Calculated properties

Experiment gives unstrained Ga2Ru (Fddd) an optical gap of 0.85 eV (300 K, direct). GGA-PBEsol predicts that Ga₂Ru [Fddd, #70] (on the lattice of RuAl2) (remark: doubtful: the gap is so narrow that the bands may be crossed or inverted) has a calculated energy gap of 0.05 eV.